Calculated properties

With r²SCAN, we obtain for VSrTeO₆ (P3̄1c, no. 163) a rms displacement at 298 K (Sr, c) of 0.078 Å, a rms displacement at 298 K (Sr, perpendicular to c) of 0.100 Å, a rms displacement at 298 K (V, c) of 0.088 Å, a rms displacement at 298 K (V, perpendicular to c) of 0.076 Å, a rms displacement at 298 K (Te, c) of 0.085 Å and a rms displacement at 298 K (Te, perpendicular to c) of 0.068 Å.
With r²SCAN+rVV10, we obtain for ScInS3 (P21/m) a mean on site force constant (Sc) of 130 N/m, a mean on site force constant (In) of 160 N/m and a mean on site force constant (S) of 123 N/m.
Calculations on WCa₂SrN₄ (Pmn2₁, no. 31) (calculated at 300 K) with r²SCAN yield a lattice thermal conductivity within one 100 nm grain (a) of 4.9 W/(m K), a lattice thermal conductivity within one 100 nm grain (b) of 2.8 W/(m K) and a lattice thermal conductivity within one 100 nm grain (c) of 5.1 W/(m K).
Calculations on CdCu₂GeTe₂S₂ (C2, no. 5) with r²SCAN (remark: signs depend on the cell's orientation) yield a piezoelectric strain coefficient (d14) of 1.0 pC/N, a piezoelectric strain coefficient (d16) of 1.1 pC/N, a piezoelectric strain coefficient (d21) of 0.7 pC/N, a piezoelectric strain coefficient (d22) of 1.6 pC/N, a piezoelectric strain coefficient (d23) of -2.0 pC/N and a piezoelectric strain coefficient (d25) of 2.1 pC/N.